Simulation summary

[LAK + Boltzmann transport with a constant mean free path] ScGe₂ (Cmcm, #63), r2SCAN structure, axes c < a < b (remark: not checked against measurements): transverse orbital magnetoresistance Δρ/ρ (averaged over three axes, with field times mean free path at 100 T nm) = 1.7 %, transverse orbital magnetoresistance Δρ/ρ (averaged over three axes, with field times mean free path at 1000 T nm) = 38 %, longitudinal orbital magnetoresistance Δρ/ρ (averaged over three axes, with field times mean free path at 100 T nm) = 0.81 %, longitudinal orbital magnetoresistance Δρ/ρ (averaged over three axes, with field times mean free path at 1000 T nm) = 17 %
[HSE06 + Boltzmann transport with a constant mean free path] GaTa4Se8 (F-43m), r2SCAN structure (remark: not checked against measurements): transverse orbital magnetoresistance Δρ/ρ (averaged over three axes, with field times mean free path at 100 T nm) = 0.88 %, transverse orbital magnetoresistance Δρ/ρ (averaged over three axes, with field times mean free path at 1000 T nm) = 29 %, longitudinal orbital magnetoresistance Δρ/ρ (averaged over three axes, with field times mean free path at 100 T nm) = 0.17 %, longitudinal orbital magnetoresistance Δρ/ρ (averaged over three axes, with field times mean free path at 1000 T nm) = 3.0 %
[r2SCAN + Boltzmann transport with a constant mean free path] Li2PdH2 (I4/mmm), r2SCAN structure (remark: not checked against measurements): transverse orbital magnetoresistance Δρ/ρ (averaged over three axes, with field times mean free path at 100 T nm) = 0.93 %, transverse orbital magnetoresistance Δρ/ρ (averaged over three axes, with field times mean free path at 1000 T nm) = 42 %, longitudinal orbital magnetoresistance Δρ/ρ (averaged over three axes, with field times mean free path at 100 T nm) = 1.1 %, longitudinal orbital magnetoresistance Δρ/ρ (averaged over three axes, with field times mean free path at 1000 T nm) = 52 %
[r2SCAN + Boltzmann transport with a constant mean free path] LiSr₂Ge₃ (Fmmm, #69), r2SCAN structure, axes a < b < c (remark: not checked against measurements): transverse orbital magnetoresistance Δρ/ρ (averaged over three axes, with field times mean free path at 100 T nm) = 1.1 %, transverse orbital magnetoresistance Δρ/ρ (averaged over three axes, with field times mean free path at 1000 T nm) = 44 %, longitudinal orbital magnetoresistance Δρ/ρ (averaged over three axes, with field times mean free path at 100 T nm) = 0.26 %, longitudinal orbital magnetoresistance Δρ/ρ (averaged over three axes, with field times mean free path at 1000 T nm) = 3.5 %
[HSE06 + Boltzmann transport with a constant mean free path] TaBe3 (R-3m), r2SCAN structure (remark: not checked against measurements): transverse orbital magnetoresistance Δρ/ρ (averaged over three axes, with field times mean free path at 100 T nm) = 1.7 %, transverse orbital magnetoresistance Δρ/ρ (averaged over three axes, with field times mean free path at 1000 T nm) = 54 %, longitudinal orbital magnetoresistance Δρ/ρ (averaged over three axes, with field times mean free path at 100 T nm) = 0.89 %, longitudinal orbital magnetoresistance Δρ/ρ (averaged over three axes, with field times mean free path at 1000 T nm) = 24 %
[r2SCAN + spin-orbit coupling + Boltzmann transport with a constant mean free path] Cu3SbSe4 (I-42m), r2SCAN structure (remark: not checked against measurements): transverse orbital magnetoresistance Δρ/ρ (averaged over three axes, with field times mean free path at 100 T nm) = 1.9 %, transverse orbital magnetoresistance Δρ/ρ (averaged over three axes, with field times mean free path at 1000 T nm) = 66 %, longitudinal orbital magnetoresistance Δρ/ρ (averaged over three axes, with field times mean free path at 100 T nm) = 1.3 %, longitudinal orbital magnetoresistance Δρ/ρ (averaged over three axes, with field times mean free path at 1000 T nm) = 23 %
[HSE06 + Boltzmann transport with a constant mean free path] BaPdAs (P6̄m2, #187), r2SCAN structure (remark: not checked against measurements; without dispersion, so weakly bound layers or chains may lie too far apart): transverse orbital magnetoresistance Δρ/ρ (averaged over three axes, with field times mean free path at 100 T nm) = 0.29 %, transverse orbital magnetoresistance Δρ/ρ (averaged over three axes, with field times mean free path at 1000 T nm) = 21 %, longitudinal orbital magnetoresistance Δρ/ρ (averaged over three axes, with field times mean free path at 100 T nm) = 0.15 %, longitudinal orbital magnetoresistance Δρ/ρ (averaged over three axes, with field times mean free path at 1000 T nm) = 4.9 %
[HSE06 + Boltzmann transport with a constant mean free path] MoSn₂ (P6₂22, #180), r2SCAN structure (remark: not checked against measurements): transverse orbital magnetoresistance Δρ/ρ (averaged over three axes, with field times mean free path at 100 T nm) = 1.8 %, transverse orbital magnetoresistance Δρ/ρ (averaged over three axes, with field times mean free path at 1000 T nm) = 66 %, longitudinal orbital magnetoresistance Δρ/ρ (averaged over three axes, with field times mean free path at 100 T nm) = 0.67 %, longitudinal orbital magnetoresistance Δρ/ρ (averaged over three axes, with field times mean free path at 1000 T nm) = 18 %
[LAK + Boltzmann transport with a constant mean free path] B2 YRh, r2SCAN structure (remark: not checked against measurements): transverse orbital magnetoresistance Δρ/ρ (averaged over three axes, with field times mean free path at 100 T nm) = 3.5 %, transverse orbital magnetoresistance Δρ/ρ (averaged over three axes, with field times mean free path at 1000 T nm) = 65 %, longitudinal orbital magnetoresistance Δρ/ρ (averaged over three axes, with field times mean free path at 100 T nm) = 0.30 %, longitudinal orbital magnetoresistance Δρ/ρ (averaged over three axes, with field times mean free path at 1000 T nm) = 3.8 %
[PBEsol + Boltzmann transport with a constant mean free path] Y₄RuCd (F4̄3m, #216), r2SCAN structure (remark: not checked against measurements): transverse orbital magnetoresistance Δρ/ρ (averaged over three axes, with field times mean free path at 100 T nm) = 7.3 %, transverse orbital magnetoresistance Δρ/ρ (averaged over three axes, with field times mean free path at 1000 T nm) = 170 %, longitudinal orbital magnetoresistance Δρ/ρ (averaged over three axes, with field times mean free path at 100 T nm) = 3.6 %, longitudinal orbital magnetoresistance Δρ/ρ (averaged over three axes, with field times mean free path at 1000 T nm) = 37 %
[r2SCAN + Boltzmann transport with a constant mean free path] η-MgZn₂ (P6₃/mmc, #194), r2SCAN structure (remark: not checked against measurements): transverse orbital magnetoresistance Δρ/ρ (averaged over three axes, with field times mean free path at 100 T nm) = 4.3 %, transverse orbital magnetoresistance Δρ/ρ (averaged over three axes, with field times mean free path at 1000 T nm) = 100 %, longitudinal orbital magnetoresistance Δρ/ρ (averaged over three axes, with field times mean free path at 100 T nm) = 1.7 %, longitudinal orbital magnetoresistance Δρ/ρ (averaged over three axes, with field times mean free path at 1000 T nm) = 26 %
[HSE06 + Boltzmann transport with a constant mean free path] NaTl (P6₃/mmc, #194), r2SCAN structure (remark: not checked against measurements): transverse orbital magnetoresistance Δρ/ρ (averaged over three axes, with field times mean free path at 100 T nm) = 3.5 %, transverse orbital magnetoresistance Δρ/ρ (averaged over three axes, with field times mean free path at 1000 T nm) = 98 %, longitudinal orbital magnetoresistance Δρ/ρ (averaged over three axes, with field times mean free path at 100 T nm) = 0.72 %, longitudinal orbital magnetoresistance Δρ/ρ (averaged over three axes, with field times mean free path at 1000 T nm) = 7.8 %
[r2SCAN + Boltzmann transport with a constant mean free path] HfAg (P4/nmm, #129), r2SCAN structure (remark: not checked against measurements): transverse orbital magnetoresistance Δρ/ρ (averaged over three axes, with field times mean free path at 100 T nm) = 0.71 %, transverse orbital magnetoresistance Δρ/ρ (averaged over three axes, with field times mean free path at 1000 T nm) = 24 %, longitudinal orbital magnetoresistance Δρ/ρ (averaged over three axes, with field times mean free path at 100 T nm) = 0.34 %, longitudinal orbital magnetoresistance Δρ/ρ (averaged over three axes, with field times mean free path at 1000 T nm) = 11 %
[LAK + Boltzmann transport with a constant mean free path] LuHCl (R-3m), r2SCAN structure (remark: not checked against measurements; without dispersion, so weakly bound layers or chains may lie too far apart): transverse orbital magnetoresistance Δρ/ρ (averaged over three axes, with field times mean free path at 100 T nm) = 0.97 %, transverse orbital magnetoresistance Δρ/ρ (averaged over three axes, with field times mean free path at 1000 T nm) = 65 %, longitudinal orbital magnetoresistance Δρ/ρ (averaged over three axes, with field times mean free path at 100 T nm) = 0.12 %, longitudinal orbital magnetoresistance Δρ/ρ (averaged over three axes, with field times mean free path at 1000 T nm) = 2.1 %
[LAK + Boltzmann transport with a constant mean free path] AlB2-type TiB₂ (P6/mmm, #191), r2SCAN structure (remark: not checked against measurements): transverse orbital magnetoresistance Δρ/ρ (averaged over three axes, with field times mean free path at 100 T nm) = 2.5 %, transverse orbital magnetoresistance Δρ/ρ (averaged over three axes, with field times mean free path at 1000 T nm) = 92 %, longitudinal orbital magnetoresistance Δρ/ρ (averaged over three axes, with field times mean free path at 100 T nm) = 1.9 %, longitudinal orbital magnetoresistance Δρ/ρ (averaged over three axes, with field times mean free path at 1000 T nm) = 49 %
[r2SCAN + Boltzmann transport with a constant mean free path] La₅RuPb₃ (P6₃/mcm, #193), r2SCAN structure (remark: not checked against measurements): transverse orbital magnetoresistance Δρ/ρ (averaged over three axes, with field times mean free path at 100 T nm) = 4.3 %, transverse orbital magnetoresistance Δρ/ρ (averaged over three axes, with field times mean free path at 1000 T nm) = 110 %, longitudinal orbital magnetoresistance Δρ/ρ (averaged over three axes, with field times mean free path at 100 T nm) = 2.4 %, longitudinal orbital magnetoresistance Δρ/ρ (averaged over three axes, with field times mean free path at 1000 T nm) = 39 %
[r2SCAN + Boltzmann transport with a constant mean free path] Pd₃B (Pnma, #62), r2SCAN structure, axes c < a < b (remark: not checked against measurements): transverse orbital magnetoresistance Δρ/ρ (averaged over three axes, with field times mean free path at 100 T nm) = 2.7 %, transverse orbital magnetoresistance Δρ/ρ (averaged over three axes, with field times mean free path at 1000 T nm) = 45 %, longitudinal orbital magnetoresistance Δρ/ρ (averaged over three axes, with field times mean free path at 100 T nm) = 1.4 %, longitudinal orbital magnetoresistance Δρ/ρ (averaged over three axes, with field times mean free path at 1000 T nm) = 25 %
[r2SCAN + Boltzmann transport with a constant mean free path] SrNb4O6 (P4/mmm), r2SCAN structure (remark: not checked against measurements): transverse orbital magnetoresistance Δρ/ρ (averaged over three axes, with field times mean free path at 100 T nm) = 2.1 %, transverse orbital magnetoresistance Δρ/ρ (averaged over three axes, with field times mean free path at 1000 T nm) = 93 %, longitudinal orbital magnetoresistance Δρ/ρ (averaged over three axes, with field times mean free path at 100 T nm) = 1.4 %, longitudinal orbital magnetoresistance Δρ/ρ (averaged over three axes, with field times mean free path at 1000 T nm) = 20 %
[HSE06 + Boltzmann transport with a constant mean free path] Lu5Sn3 (P63/mcm), r2SCAN structure (remark: not checked against measurements): transverse orbital magnetoresistance Δρ/ρ (averaged over three axes, with field times mean free path at 100 T nm) = 2.9 %, transverse orbital magnetoresistance Δρ/ρ (averaged over three axes, with field times mean free path at 1000 T nm) = 60 %, longitudinal orbital magnetoresistance Δρ/ρ (averaged over three axes, with field times mean free path at 100 T nm) = 1.3 %, longitudinal orbital magnetoresistance Δρ/ρ (averaged over three axes, with field times mean free path at 1000 T nm) = 21 %
[PBEsol + Boltzmann transport with a constant mean free path] SrNi₁₂B₆ (R3̄m, #166), r2SCAN structure (remark: not checked against measurements): transverse orbital magnetoresistance Δρ/ρ (averaged over three axes, with field times mean free path at 100 T nm) = 2.3 %, transverse orbital magnetoresistance Δρ/ρ (averaged over three axes, with field times mean free path at 1000 T nm) = 47 %, longitudinal orbital magnetoresistance Δρ/ρ (averaged over three axes, with field times mean free path at 100 T nm) = 1.1 %, longitudinal orbital magnetoresistance Δρ/ρ (averaged over three axes, with field times mean free path at 1000 T nm) = 21 %
[PBEsol + Boltzmann transport with a constant mean free path] D0a NbPt₃, r2SCAN structure, axes a < c < b (remark: not checked against measurements): transverse orbital magnetoresistance Δρ/ρ (averaged over three axes, with field times mean free path at 100 T nm) = 1.3 %, transverse orbital magnetoresistance Δρ/ρ (averaged over three axes, with field times mean free path at 1000 T nm) = 41 %, longitudinal orbital magnetoresistance Δρ/ρ (averaged over three axes, with field times mean free path at 100 T nm) = 0.67 %, longitudinal orbital magnetoresistance Δρ/ρ (averaged over three axes, with field times mean free path at 1000 T nm) = 16 %
[HSE06 + Boltzmann transport with a constant mean free path] BaRh₃Pb₆ (Cmcm, #63), r2SCAN structure, axes c < a < b (remark: not checked against measurements): transverse orbital magnetoresistance Δρ/ρ (averaged over three axes, with field times mean free path at 100 T nm) = 4.7 %, transverse orbital magnetoresistance Δρ/ρ (averaged over three axes, with field times mean free path at 1000 T nm) = 110 %, longitudinal orbital magnetoresistance Δρ/ρ (averaged over three axes, with field times mean free path at 100 T nm) = 2.1 %, longitudinal orbital magnetoresistance Δρ/ρ (averaged over three axes, with field times mean free path at 1000 T nm) = 22 %
[HSE06 + Boltzmann transport with a constant mean free path] La₅Pb₃P (P6₃/mcm, #193), r2SCAN structure (remark: not checked against measurements; its Fermi surface is small, so slight doping could change this greatly; this method found a gap on its coarse mesh, which may be false): transverse orbital magnetoresistance Δρ/ρ (averaged over three axes, with field times mean free path at 100 T nm) = 9.5 %, transverse orbital magnetoresistance Δρ/ρ (averaged over three axes, with field times mean free path at 1000 T nm) = 310 %, longitudinal orbital magnetoresistance Δρ/ρ (averaged over three axes, with field times mean free path at 100 T nm) = 2.6 %, longitudinal orbital magnetoresistance Δρ/ρ (averaged over three axes, with field times mean free path at 1000 T nm) = 18 %
[r2SCAN + spin-orbit coupling + Boltzmann transport with a constant mean free path] PtHg (P4/mmm, #123), r2SCAN structure (remark: not checked against measurements): transverse orbital magnetoresistance Δρ/ρ (averaged over three axes, with field times mean free path at 100 T nm) = 0.30 %, transverse orbital magnetoresistance Δρ/ρ (averaged over three axes, with field times mean free path at 1000 T nm) = 14 %, longitudinal orbital magnetoresistance Δρ/ρ (averaged over three axes, with field times mean free path at 100 T nm) = 0.061 %, longitudinal orbital magnetoresistance Δρ/ρ (averaged over three axes, with field times mean free path at 1000 T nm) = 1.5 %